DFT results

According to a mean-field microkinetic model on rev-vdW-DF2 (worse than guessing on published processes), thermal ALD of Rh on Rh(111) from Rh(cod)Cp, then CH3CH2I, then H2 (doses: 10 Pa for 2 s then 100 Pa for 10 s then 100 Pa for 10 s, with 5 s purges, cod: 1,5-cyclooctadiene) (remark: this model missed its lab check; the model has no sink for the precursor's carbon, so any that stays limits growth; no sign that the precursor is stable; the precursor may go on decomposing, so the real window may end far lower; the film may be impure) has an atomic layer deposition window, upper temperature (scanned 50–400 °C) of 400 °C.